First-principles data

formula & symmetry & case & theory & result \\
\hline
monoclinic MgGa2Se2Te2 & C2 & - & GGA-PBEsol & lowest zone-center optical phonon frequency (negative if imaginary) 57.28 cm⁻¹; direction-averaged optical dielectric constant 8.161; n∞ (orientational average) 2.857 \\
Li2MgZnAs2 & P-4m2 & - & HSE & lowest zone-center optical phonon frequency (negative if imaginary) 105.6 cm⁻¹ \\
trigonal MgCd2ZnO4 & P3m1 & - & r²SCAN & lowest zone-center optical phonon frequency (negative if imaginary) 36.15 cm⁻¹; κl,avg (300 K) 9.060 W/m-K; κph(300 K) perpendicular to the c axis 11.37 W/m-K; isotropic average of the lattice thermal conductivity tensor at 300 K in the absence of isotopic disorder 9.382 W/m-K \\
tetragonal YFe2P2 & I4/mmm & - & HSE & lowest zone-center optical phonon frequency (negative if imaginary) 175.6 cm⁻¹ \\
orthorhombic Cd2Be2SSe3 & Amm2 & - & r²SCAN & lowest zone-center optical phonon frequency (negative if imaginary) 44.85 cm⁻¹ \\
rhombohedral SnGe4Se4Te & R3m & -0.75% (0001) biaxial strain & r²SCAN & lowest zone-center optical phonon frequency (negative if imaginary) 33.34 cm⁻¹ \\
tetragonal Sc2RhZn & P4/mmm & - & HSE & lowest zone-center optical phonon frequency (negative if imaginary) 121.2 cm⁻¹ \\
hexagonal SiO2 (silica) & P6_322 & uniaxially strained by +1.6% along [0001] & non-SCC DFTB (tight binding) & lowest zone-center optical phonon frequency (negative if imaginary) 34.00 cm⁻¹ \\